{"formula": "tetragonal AlGa2PAs2", "sg": "I-4m2", "xc": "GFN1-xTB (tight binding)", "lowest optical phonon frequency at Γ (imaginary shown as negative) [1/cm]": 60.22}
{"formula": "tetragonal In3Al3Fe4Mn2", "sg": "I4/mmm", "xc": "DFT (r2SCAN)", "lowest optical phonon frequency at Γ (imaginary shown as negative) [1/cm]": 75.69}
{"formula": "monoclinic ordered NbAs0.5P0.5", "sg": "Pc", "case": "+3.6% [100]/[010] shear strain", "xc": "PET-OMat-S+D3(BJ) (machine-learned potential)", "lowest optical phonon frequency at Γ (imaginary shown as negative) [1/cm]": 134.4}
{"formula": "Co2C", "sg": "Pnnm", "case": "-2.25% biaxial strain in the (001) plane, other dimensions held", "xc": "PET-OMat-S (machine-learned potential)", "lowest optical phonon frequency at Γ (imaginary shown as negative) [1/cm]": 153.6}
{"formula": "PtTe3", "sg": "P4/mmm", "xc": "DFT (PBEsol)", "lowest optical phonon frequency at Γ (imaginary shown as negative) [1/cm]": 46.01}
{"formula": "orthorhombic Sb2Se3", "sg": "Pnma", "case": "-3% biaxial strain in the (100) plane, other dimensions held", "xc": "r2SCAN+D3(BJ)", "lowest optical phonon frequency at Γ (imaginary shown as negative) [1/cm]": 21.80}
{"formula": "cubic Al2RhNi", "sg": "Fm-3m", "xc": "DFT (PBEsol)", "lowest optical phonon frequency at Γ (imaginary shown as negative) [1/cm]": 168.6}
{"formula": "tetragonal Mg4K2Cs2SbAs3", "sg": "I4mm", "xc": "PET-OMAD-S (machine-learned potential)", "lowest optical phonon frequency at Γ (imaginary shown as negative) [1/cm]": 51.58}
{"formula": "orthorhombic Pb3Ru5", "sg": "Cmmm", "xc": "DFT (r2SCAN)", "lowest optical phonon frequency at Γ (imaginary shown as negative) [1/cm]": 65.95}
{"formula": "tetragonal NaCsH2I4", "sg": "I422", "xc": "hybrid DFT (HSE06)", "lowest optical phonon frequency at Γ (imaginary shown as negative) [1/cm]": -72.80}
{"formula": "orthorhombic Zn3Hg2CdSe6", "sg": "Pmm2", "xc": "DFT (PBEsol)", "lowest optical phonon frequency at Γ (imaginary shown as negative) [1/cm]": 20.44, "κl,avg (300 K) [W/m·K]": 1.609, "average κL at 300 K (isotopically pure) [W/m·K]": 1.629}
{"formula": "rhombohedral Al4InN4As", "sg": "R3m", "xc": "hybrid DFT (HSE06)", "lowest optical phonon frequency at Γ (imaginary shown as negative) [1/cm]": 68.45}
{"formula": "tetragonal CuPtSc", "sg": "I4mm", "xc": "DFT (PBEsol)", "lowest optical phonon frequency at Γ (imaginary shown as negative) [1/cm]": 125.3}
{"formula": "rhombohedral TiScP2", "sg": "R-3m", "xc": "DFT (PBEsol)", "lowest optical phonon frequency at Γ (imaginary shown as negative) [1/cm]": 205.8}
{"formula": "tetragonal ZrHfSi2O8", "sg": "I-4", "case": "(001)-plane biaxial strain: -2.4%", "xc": "DFT (r2SCAN)", "lowest optical phonon frequency at Γ (imaginary shown as negative) [1/cm]": 173.6, "κl,avg (300 K) [W/m·K]": 15.44, "lattice thermal conductivity κ⊥ (normal to c) at 300 K [W/m·K]": 18.40, "lattice thermal conductivity parallel to c (300 K) [W/m·K]": 9.516, "average κL at 300 K (isotopically pure) [W/m·K]": 15.62}
{"formula": "tetragonal ordered Al0.8Ga0.2", "sg": "I4/m", "case": "same cell size and shape as Al4Si", "xc": "DFT (PBEsol)", "lowest optical phonon frequency at Γ (imaginary shown as negative) [1/cm]": 150.6}
{"formula": "orthorhombic Al4P2AsSb", "sg": "Amm2", "case": "(001)-plane biaxial strain: -0.75%", "xc": "DFT (r2SCAN)", "lowest optical phonon frequency at Γ (imaginary shown as negative) [1/cm]": 62.79, "κl,avg (300 K) [W/m·K]": 41.14, "average κL at 300 K (isotopically pure) [W/m·K]": 41.91}
{"formula": "2H-TaS2", "xc": "r2SCAN+D3(BJ)", "lowest optical phonon frequency at Γ (imaginary shown as negative) [1/cm]": 25.77}
{"formula": "TaW3", "sg": "Immm", "case": "+2% biaxial strain in the (001) plane, other dimensions held", "xc": "PET-OMAD-S (machine-learned potential)", "lowest optical phonon frequency at Γ (imaginary shown as negative) [1/cm]": 137.6}
{"formula": "orthorhombic TiZrSi2O8", "sg": "C222", "xc": "DFT (PBEsol)", "lowest optical phonon frequency at Γ (imaginary shown as negative) [1/cm]": 119.7, "κl,avg (300 K) [W/m·K]": 6.908, "average κL at 300 K (isotopically pure) [W/m·K]": 6.931}
{"formula": "tetragonal HgCdBe2Te4", "sg": "I-4", "xc": "PET-OMat-S+D3(BJ) (machine-learned potential)", "lowest optical phonon frequency at Γ (imaginary shown as negative) [1/cm]": 36.40, "κl,avg (300 K) [W/m·K]": 3.092, "lattice thermal conductivity κ⊥ (normal to c) at 300 K [W/m·K]": 3.345, "lattice thermal conductivity parallel to c (300 K) [W/m·K]": 2.586, "average κL at 300 K (isotopically pure) [W/m·K]": 3.137}
{"formula": "orthorhombic SrO2", "sg": "Cmcm", "case": "+0.75% [001] uniaxial strain", "xc": "DFT (PBEsol)", "lowest optical phonon frequency at Γ (imaginary shown as negative) [1/cm]": 103.5, "one-third of the trace of the high-frequency dielectric tensor": 2.863, "directionally averaged long-wavelength refractive index": 1.692}
{"formula": "monoclinic CdPb2S2Se", "sg": "Cm", "xc": "SevenNet-l3i5 (machine-learned potential)", "lowest optical phonon frequency at Γ (imaginary shown as negative) [1/cm]": 31.98}
{"formula": "TiAl3-type Pd3Ta", "case": "(001)-plane biaxial strain: -1.5%", "xc": "DFT (PBEsol)", "lowest optical phonon frequency at Γ (imaginary shown as negative) [1/cm]": 127.4}